DFT results

DFT (PBEsol) run on Cu3Pt4Cr [C2/m, #12], Au_{Cu} center (next to 4 Cr and 8 Pt), 1 in every 12 substituted finished: density of states within about 0.4 eV of the Fermi level = 0.756 states/eV per atom, net spin moment of the cell = 10.94 μB, largest spin moment on one atom = 2.493 μB
DFT (PBEsol) run on W2Sn2S7Se [Cm], neutral Se-on-Sn antisite (next to 5 S and 1 Se), 36-atom cell finished: density of states within about 0.4 eV of the Fermi level = 0.363 states/eV per atom
HLE17 run on Nb4GaTe6Se2 [Imm2], neutral Nb-on-Te antisite (site 2 of 3), 26-atom cell finished: density of states within about 0.4 eV of the Fermi level = 0.511 states/eV per atom
r2SCAN+SOC run on GaAu2Mg3Ca2 [Cm, #8], neutral V_{Mg} center (next to 3 Au, 5 Ca and 4 Mg), calculated in a cell of 48 atoms finished: density of states within about 0.4 eV of the Fermi level = 0.457 states/eV per atom
r2SCAN+D3(BJ)-ATM run on Zn2Pt2La [I4/mmm, #139], Ga_{Zn} center, 25% Ga-doped finished: density of states within about 0.4 eV of the Fermi level = 0.469 states/eV per atom
r2SCAN meta-GGA run on Zr7CrN8 [R-3m], neutral Zr vacancy (site 1 of 4), 48-atom cell finished: density of states within about 0.4 eV of the Fermi level = 0.270 states/eV per atom, spin polarisation near the Fermi level = -8.93 %, net spin moment of the cell = 7.348 μB, largest spin moment on one atom = 2.409 μB
DFT (PBEsol) run on La5Sb3Br [P63/mcm], neutral H interstitial, 36-atom cell finished: density of states within about 0.4 eV of the Fermi level = 0.714 states/eV per atom
HSE06 hybrid DFT run on Co6LiGe6 [P-31m, #162], Sb_{Ge} center (site 3 of 3), 1 in every 18 substituted finished: density of states within about 0.4 eV of the Fermi level = 0.218 states/eV per atom
DFT (PBEsol) run on Hf2CoCu3Al2 [P3m1], neutral Co vacancy, 32-atom cell finished: density of states within about 0.4 eV of the Fermi level = 0.518 states/eV per atom
DFT (PBEsol) run on CuPdF6 [R-3, #148], Cd_{Cu} center, 1 in every 4 substituted finished: density of states within about 0.4 eV of the Fermi level = 0.289 states/eV per atom, spin polarisation near the Fermi level = -79.08 %, net spin moment of the cell = 3 μB, largest spin moment on one atom = 0.718 μB
DFT (PBEsol) run on Bi2AuPt [R-3m, #166], neutral V_{Au} center, calculated in a cell of 28 atoms finished: density of states within about 0.4 eV of the Fermi level = 0.439 states/eV per atom
r2SCAN meta-GGA run on PdY2Ca [P4/mmm, #123], Sc_{Y} center, 1 in every 16 substituted finished: density of states within about 0.4 eV of the Fermi level = 0.966 states/eV per atom
DFT (PBEsol) run on W5Nb2Ta3 [P2/m, #10], neutral V_{Nb} center, calculated in a cell of 40 atoms finished: density of states within about 0.4 eV of the Fermi level = 0.752 states/eV per atom
rVV10 run on PuNTe [P4/nmm, #129], neutral V_{Pu} center, calculated in a cell of 24 atoms finished: density of states within about 0.4 eV of the Fermi level = 1.341 states/eV per atom, spin polarisation near the Fermi level = 52.10 %, net spin moment of the cell = 23.73 μB, largest spin moment on one atom = 3.441 μB
r2SCAN meta-GGA run on BiSc5Sb3Te [Cmcm, #63] finished: density of states within about 0.4 eV of the Fermi level = 0.308 states/eV per atom, energy of mixing from Sc5Bi4Te and Sc5Sb4Te in the I4/mmm structure = 1.266 meV/atom
WC run on L12 Ni3Ge, Pt_{Ge} center, 1 in every 8 substituted finished: density of states within about 0.4 eV of the Fermi level = 0.988 states/eV per atom
DFT (PBEsol) run on InPtZr6 [Pm-3, #200], neutral V_{In} center, calculated in a cell of 32 atoms finished: density of states within about 0.4 eV of the Fermi level = 1.131 states/eV per atom
DFT (PBEsol) run on CrNiP [Pnma] (remark: not the ground state) finished: density of states within about 0.4 eV of the Fermi level = 0.919 states/eV per atom, spin polarisation near the Fermi level = 12.98 %, largest spin moment on one atom = 1.195 μB
DFT (PBEsol) run on Ce2Br5 [P2_1/m, #11] finished: density of states within about 0.4 eV of the Fermi level = 1.873 states/eV per atom, largest spin moment on one atom = 1.223 μB
r2SCAN meta-GGA run on CoPdZn6 [P4/mmm], neutral Co vacancy, 32-atom cell finished: density of states within about 0.4 eV of the Fermi level = 0.411 states/eV per atom
r2SCAN meta-GGA run on Ru3Co4Ge2Si2 [P3m1] finished: density of states within about 0.4 eV of the Fermi level = 0.787 states/eV per atom, spin polarisation near the Fermi level = -27.49 %, largest spin moment on one atom = 1.981 μB
rVV10 run on PtTe [R-3m, #166], Ge_{Pt} center, 1 in every 14 substituted finished: density of states within about 0.4 eV of the Fermi level = 0.527 states/eV per atom
DFT (PBEsol) run on InAg2Se2S [Cc, #9], Ga_{In} center, 1 in every 6 substituted finished: density of states within about 0.4 eV of the Fermi level = 0.495 states/eV per atom
HSE12 run on In5As2Sb3 [C2/m, #12] finished: density of states within about 0.4 eV of the Fermi level = 0.393 states/eV per atom
r2SCAN meta-GGA run on Ga3ZnSr [Fmm2, #42] finished: density of states within about 0.4 eV of the Fermi level = 0.304 states/eV per atom
DFT-LDA run on CuRuTa [I4mm, #107] finished: density of states within about 0.4 eV of the Fermi level = 0.634 states/eV per atom
DFT (PBEsol) run on AlGa5N2As4 [Cm, #8], S_{N} center (site 1 of 2), 1 in every 6 substituted (remark: doubtful: it relaxed to a cell whose proportions differ from the given one's by over 8%) finished: density of states within about 0.4 eV of the Fermi level = 0.113 states/eV per atom
r2SCAN meta-GGA run on Li8Pb3 [C2/m], Cd substituting for Pb (14-fold site), 1 in 9 finished: density of states within about 0.4 eV of the Fermi level = 0.247 states/eV per atom
HSE06 hybrid DFT run on RuO2 [P4_2/mnm, #136], C_{O} center, 1 in every 16 substituted finished: density of states within about 0.4 eV of the Fermi level = 0.229 states/eV per atom
DFT-LDA run on ScBaO3 [Pm-3m, #221], Sn_{Sc} center, 1 in every 8 substituted finished: density of states within about 0.4 eV of the Fermi level = 0.914 states/eV per atom
DFT (PBEsol) run on AlZr3C2 MAX phase, In_{Zr} center (6-fold site), 1 in every 18 substituted finished: density of states within about 0.4 eV of the Fermi level = 0.325 states/eV per atom
vdW-DF2 run on WSTe [F-43m, #216], Br_{S} center, 1 in every 16 substituted (remark: doubtful: the cells may differ in a second way, such as a distortion that only some of them made, so their differences needn't come from the stated change) finished: density of states within about 0.4 eV of the Fermi level = 0.655 states/eV per atom